At the GGA-PBEsol level, a P dopant on a Si site (PSi) (site 4 of 6) in rhombohedral Sn2Si3 (No. 160) (doped with 16.7% phosphorus) shows a length of lattice vector a of 4.154 Å, a c-axis length of 50.60 Å, a doped-site bond distance d_avg, averaged over the 4 nearest neighbours of 2.494 Å and a per-atom volume change ΔV/V_0 of -0.141 %.

According to GGA-PBEsol, trigonal TaWTiN3 (No. 143) has a length of lattice vector a of 5.101 Å and a c-axis length of 2.823 Å.

According to PBE+D3(BJ), trigonal In4TeSeS2 (No. 156) has a length of lattice vector a of 4.031 Å and a c-axis length of 16.66 Å.

At the GGA-PBEsol level, rhombohedral digallium triselenide (No. 167) shows a length of lattice vector a of 6.491 Å, a c-axis length of 17.54 Å, a ρ of 5.860 g cm⁻³, an average nearest-neighbour interatomic distance of 2.535 Å and a separation of the closest pair of atoms of 2.535 Å.

At the GGA-PBE level, rhombohedral Pb2SSe (No. 166) shows a length of lattice vector a of 4.323 Å and a c-axis length of 21.18 Å.

According to GGA-PBE, an Al dopant on a Si site (AlSi) (next to 4 Ge) in orthorhombic SiGe (No. 38) (6.25% Al doping, in-plane biaxial strain of -1.2%, (100) orientation (pseudocubic {110})) has a length of lattice vector a of 4.008 Å, a unit-cell edge length b of 7.839 Å, a c-axis length of 11.08 Å, a doped-site bond distance d_avg, averaged over the 4 nearest neighbours of 2.451 Å and a per-atom volume change ΔV/V_0 of 0.293 %.

According to LDA, a Sn dopant on an As site (SnAs) in tetragonal CuAsN2 (No. 122) (1 in every 8 substituted) has a length of lattice vector a of 4.531 Å, a c-axis length of 8.612 Å, a doped-site bond distance d_avg, averaged over the 4 nearest neighbours of 2.035 Å and a per-atom volume change ΔV/V_0 of 2.178 %.

According to GGA-PBE, cubic yttria (No. 206) has a length of lattice vector a of 10.63 Å. Experimentally, it has a = 10.604 Å (cubic, X-ray diffraction).

At the GGA-PBE level, a Ga dopant on a Ge site (GaGe) in orthorhombic platinum digermanide (No. 58) (6.25% Ga doping, +1% biaxial strain in the (100) plane) shows a length of lattice vector a of 5.790 Å, a unit-cell edge length b of 6.344 Å, a c-axis length of 3.009 Å, a doped-site bond distance d_avg, averaged over the 4 nearest neighbours of 2.591 Å and a per-atom volume change ΔV/V_0 of 0.385 %.

According to PBE+D3(BJ), rhombohedral indium monoselenide (No. 160) has a length of lattice vector a of 4.025 Å, a c-axis length of 24.83 Å, a ρ of 5.543 g cm⁻³, an average nearest-neighbour interatomic distance of 2.655 Å and a mean layer spacing of 8.277 Å. Measurements on it find a = 4.001 Å (γ, single crystal) and a density of 5.59 g/cm³ (rhombohedral).

According to r²SCAN, cubic iridium monosilicide (No. 198) has a length of lattice vector a of 4.740 Å.

At the GGA-PBEsol level, cubic Ba2LiOsO6 (No. 225) shows a length of lattice vector a of 8.049 Å, a ρ of 7.233 g cm⁻³, an average nearest-neighbour interatomic distance of 2.105 Å and a separation of the closest pair of atoms of 1.889 Å. Experimentally, it has a = 8.105 Å (double perovskite).

According to GGA-PBE, a Sn dopant on a Si site (SnSi) in orthorhombic HfTiGe2Si2 (No. 22) (doped with 12.5% tin) has a length of lattice vector a of 5.099 Å, a unit-cell edge length b of 8.726 Å, a c-axis length of 8.960 Å, a doped-site bond distance d_avg, averaged over the 10 nearest neighbours of 2.907 Å and a per-atom volume change ΔV/V_0 of 2.796 %.

At the GGA-PBEsol level, a Br dopant on a Te site (BrTe) (next to 3 Pt) in trigonal PtPdTe4 (No. 164) (1 in every 16 substituted) shows a length of lattice vector a of 4.031 Å, a c-axis length of 10.27 Å, a doped-site bond distance d_avg, averaged over the 3 nearest neighbours of 2.752 Å and a per-atom volume change ΔV/V_0 of -0.123 %.

According to r²SCAN, a Sr dopant on a Ba site (SrBa) in hexagonal BaAgBi (No. 194) (1 in every 8 substituted) has a length of lattice vector a of 4.974 Å, a c-axis length of 9.278 Å, a doped-site bond distance d_avg, averaged over the 12 nearest neighbours of 3.658 Å and a per-atom volume change ΔV/V_0 of -1.185 %.

According to GGA-PBEsol, L11 CuNi (No. 166) has a length of lattice vector a of 2.477 Å, a c-axis length of 12.23 Å, a ρ of 9.372 g cm⁻³, an average nearest-neighbour interatomic distance of 2.477 Å and a separation of the closest pair of atoms of 2.477 Å.

According to GGA-PBEsol, an Ag dopant on a Pb site (AgPb) (site 2 of 2) in rhombohedral Pb2HfTiO6 (No. 160) (doped with 25% silver) has a length of lattice vector a of 5.617 Å, a c-axis length of 13.95 Å, a doped-site bond distance d_avg, averaged over the 3 nearest neighbours of 2.242 Å and a per-atom volume change ΔV/V_0 of -2.962 %.

According to GGA-PBEsol, a Zr dopant on a Sc site (ZrSc) (site 2 of 2) in tetragonal YSc2InN4 (No. 99) (25% Zr doping, -0.75% biaxial strain in the (001) plane) has a length of lattice vector a of 3.240 Å, a c-axis length of 9.401 Å, a doped-site bond distance d_avg, averaged over the 6 nearest neighbours of 2.259 Å and a per-atom volume change ΔV/V_0 of 0.416 %.

According to PBE+D3(BJ), a Hg dopant on an Al site (HgAl) (next to 1 Al and 3 S) in hexagonal Al2SeS (No. 187) (1 in every 16 substituted) has a length of lattice vector a of 3.670 Å, a c-axis length of 15.69 Å, a doped-site bond distance d_avg, averaged over the 4 nearest neighbours of 2.590 Å and a per-atom volume change ΔV/V_0 of -0.152 %.

According to GGA-PBE, Sn on a lattice site (SnBi) in rhombohedral bismuth (No. 166) (doped with 3.12% tin) has a length of lattice vector a of 4.563 Å, a c-axis length of 12.23 Å, a doped-site bond distance d_avg, averaged over the 3 nearest neighbours of 3.061 Å and a per-atom volume change ΔV/V_0 of -0.197 %.

According to GGA-PBEsol, monoclinic titanium orthosilicate (No. 13) has a length of lattice vector a of 5.159 Å, a unit-cell edge length b of 5.176 Å, a c-axis length of 5.126 Å and a conventional unit cell angle β of 119.6 °.

At the r²SCAN level, a C dopant on a N site (CN) in tetragonal TaMoN (No. 129) (1 in every 8 substituted) shows a length of lattice vector a of 3.089 Å, a c-axis length of 7.818 Å, a doped-site bond distance d_avg, averaged over the 6 nearest neighbours of 2.192 Å and a per-atom volume change ΔV/V_0 of 0.382 %.

According to GGA-PBE, fcc copper has a length of lattice vector a of 3.637 Å, a ρ of 8.775 g cm⁻³, an average nearest-neighbour interatomic distance of 2.572 Å and an average nearest-neighbor distance around Cu (CN = 12) of 2.572 Å. In the lab, it shows a = 3.6 Å and a density of 8.96 g/cm³ (fc cubic, 293 K).

At the GGA-PBEsol level, monoclinic Ge3Si (No. 8) shows a length of lattice vector a of 13.17 Å, a unit-cell edge length b of 3.982 Å and a c-axis length of 11.22 Å.

According to GGA-PBEsol, a Bi dopant on a Sn site (BiSn) in a sheet of PtZrSnSe6 (1 in every 4 substituted) has a length of lattice vector a of 6.454 Å, an out-of-plane distance between the outermost atoms of 3.171 Å, a doped-site bond distance d_avg, averaged over the 6 nearest neighbours of 2.894 Å and a ΔA_atom/A_atom of 0.837 %.

At the GGA-PBEsol level, Br substituting for Cl in Pt2NCl (P-4m2) (1 in 8) shows a length of lattice vector a of 3.040 Å, a c-axis length of 6.556 Å, a doped-site bond distance d_avg, averaged over the 4 nearest neighbours of 2.526 Å and a per-atom volume change ΔV/V_0 of 0.938 %.

At the rVV10 level, trigonal Mg2FeClBr5 (No. 156) shows a length of lattice vector a of 3.797 Å and a c-axis length of 18.38 Å.

At the GGA-PBE level, 2H-SiC (P63mc) shows a length of lattice vector a of 3.092 Å, a c-axis length of 5.074 Å, a ρ of 3.170 g cm⁻³, an average nearest-neighbour interatomic distance of 1.893 Å and a closest contact distance among atoms other than hydrogen of 1.893 Å. As measured, it has a = 3.081, c = 5.039 Å (α, wurtzite) and a density of 3.2 g/cm³ (2H wurtzite, single crystal, X-ray density, X-ray diffraction).

At the GGA-PBEsol level, a vanadium dopant on a Ti site in orthorhombic BTO (1 in every 6 substituted) shows a length of lattice vector a of 3.966 Å, a unit-cell edge length b of 5.652 Å, a c-axis length of 5.660 Å, a doped-site bond distance d_avg, averaged over the 6 nearest neighbours of 1.964 Å and a per-atom volume change ΔV/V_0 of -1.245 %.

According to GGA-PBEsol, Nb2W2CN3 (Pm) has a length of lattice vector a of 5.674 Å, a unit-cell edge length b of 2.908 Å and a c-axis length of 5.786 Å.

According to GGA-PBEsol, a Cu dopant on a Zn site (CuZn) (site 2 of 3) in trigonal CdZn3O4 (No. 156) (1 in every 12 substituted) has a length of lattice vector a of 3.290 Å, a c-axis length of 10.86 Å, a doped-site bond distance d_avg, averaged over the 4 nearest neighbours of 1.982 Å and a per-atom volume change ΔV/V_0 of -0.262 %.

According to GGA-PBEsol, B1 lead(II) telluride has a length of lattice vector a of 6.435 Å. When PbTe (Fm-3m) is measured, a = 6.44 Å (NaCl type (B1)).